First-principles data

We ran PBE on HfNiSi$_4$ (C2/m, no. 12) and found that its density of states within about 0.4 eV of the Fermi level is 0.318 states/eV per atom. We ran PBEsol on Ag$_3$In$_4$Sb (Pm, no. 6) and found that its density of states within about 0.4 eV of the Fermi level is 0.366 states/eV per atom, its shear modulus (Hill average) is 9.31 GPa and its Young's modulus (Hill average) is 26.30 GPa. We ran PBEsol on Bi substituting for Ge in Si2CGe (P3m1) (1 in 9) and found that its density of states within about 0.4 eV of the Fermi level is 0.286 states/eV per atom. We ran LDA on hafnium replacing zirconium (Hf$_{\mathrm{Zr}}$) in cubic Laves phase ZrV$_2$ (doped with 25% hafnium) and found that its density of states within about 0.4 eV of the Fermi level is 1.675 states/eV per atom.